Computed values

Compound, Space group, Case, Functional, Remark, Sb 3d core-level binding energy shift relative to substitutional Sb on the Ge site in charge state +1 [eV], Initial-state contribution to the Sb 3d core-level shift relative to substitutional Sb on the Ge site in charge state +1 [eV], Sb 3d XPS shift due to final-state effects (referenced to antimony substituting for germanium in the +1 charge state) [eV]
rutile germanium(IV) oxide, #136, "Si substitutional on Ge adjacent to a Sb substitutional on Ge (Si_Ge–Sb_Ge), charge +1, atom: Sb with 6 O at 1.95 to 1.96 Å, part of the defect", r2SCAN ΔSCF, "such values missed their lab check, which had only other elements", 0.02, 0.02, 0.00